DFT results

Calculations on the reaction Mo(CH2CHCH2)Cp(CO)2* + O* → Mo(cyclo[CCHCHCHCH])(CH2CHCH2)(CO)2* + OH* on Mo(321) with r²SCAN+rVV10//rev-vdW-DF2 (remark: this method puts whole depositions too far uphill) yield a reaction energy at infinite separation of the adsorbed species of -0.28 eV. With r2SCAN, we obtain for a P-on-Si substitution neighboring interstitial O in low quartz (silicon dioxide) (charge -1, atom: O with 1 P at 1.58 Å and 1 Si at 1.84 Å, part of the defect) an O Bader charge q (ground state) of -1.53 e and an O Bader charge variation ΔQ with respect to the perfect lattice of 0.09 e. With BEEF-vdW on rev-vdW-DF2 geometries, we obtain for an ordered monolayer of the alcohol C4H10O (R-OH → RO* + H*, R = butyl, H* on a surface anion) on bare monoclinic HfO2(-111) (2.29 molecules per nm², 1 per cell) (remark: not checked against measurements) an average reaction energy per adsorbate (uncoated surface and gas as reference, negative = favourable) of -1.47 eV. With HSE06 on r²SCAN geometries, we obtain for a Zn atom (bonded to 3 O; to 5 O without the defect; 2.27 Å from the defect) at an O vacancy holding one H (charge +1; as H on metal; the missing O was bonded to 1 In and 2 Zn; nearest metals Zn at 1.8 Å, In at 2.2 Å, Zn at 2.3 Å, In at 2.8 Å and Ga at 3.1 Å) in InGaZnO<sub>4</sub> quenched into the amorphous state at 270 K ps⁻¹ (remark: such values missed their lab check; a learned potential made the glass; includes a lasting rearrangement of the glass) a QCC C_Q for Zn-67 of 48.8 MHz. Calculations on a C atom (in C2H6Al; bonded to 3 H and Al, and to Ru of the surface) of reacted AlMe2Cl (split into C2H6Al (on Ru) and Cl (on Al and Ru)) on pristine RuAl(110) (surface concentration Γ = 1.00 nm⁻²) with r²SCAN ΔSCF on r²SCAN+rVV10 geometries (remark: not checked against measurements; other products may be lower) yield a ΔBE(C 1s) vs. C bonded to 3 H and Al in AlMe2Cl(g) (adsorbate-free surface work function added) of -1.63 eV, an initial-state part of the C 1s shift (relative to C bonded to 3 H and Al in gaseous AlMe2Cl, after adding the adsorbate-free surface's work function) of 1.24 eV and a final-state (screening) part of the C 1s shift (relative to C bonded to 3 H and Al in gaseous AlMe2Cl, after adding the adsorbate-free surface's work function) of -2.87 eV. Calculations on the reaction iPr-dad* → CH3CH(CH3)NCHCNCH(CH3)CH3* + H* on Co/Si-terminated CoSi(100) (iPr-dad: 1,4-diisopropyl-1,4-diazabutadiene) with r²SCAN+rVV10//rev-vdW-DF2 (remark: the same calculation in rev-vdW-DF2 missed its lab check; the slab's lower magnetic state isn't used) yield an apparent activation energy relative to the gas-phase reactant of -2.64 eV. Calculations on the reaction [C5H6O2]H* + HfCp(NMe2)3 → [C5H6O2]Hf(C5H5)(NMe2)2* + HNMe2 (HfCp(NMe2)3 = (cyclopentadienyl)tris(dimethylamido)hafnium) at a full inhibitor layer of acetylacetone (enol) (bound by Hacac → C5H7O2* + ½ H2; 2.5 per nm²) on bare Ru(0001) (1.57 nm² cell) with r²SCAN+rVV10 (remark: not checked against measurements) yield a transition-state energy relative to the separated reactants of -0.27 eV, an activation barrier from the adsorbed state of 0.76 eV, an energy of the adsorbed products relative to the separated reactants of -0.82 eV and a reaction energy from the separated reactants to the separated products of -0.48 eV. Calculations on MnP-type tungsten phosphide (Pnma) (r2SCAN-optimized geometry with lattice parameters b < a < c) with HSE06 yield a resistivity–mean free path product for transport along a, constant-λ approximation of 14.2 ×10⁻¹⁶ Ω m², a product of bulk resistivity and electron mean free path for current along b, with constant mean free path of 17.2 ×10⁻¹⁶ Ω m², a c-axis ρ₀λ figure of merit in the constant-mean-free-path approximation of 29.8 ×10⁻¹⁶ Ω m² and a ρλ product (constant mean free path, from the direction-averaged conductivity) of 18.5 ×10⁻¹⁶ Ω m².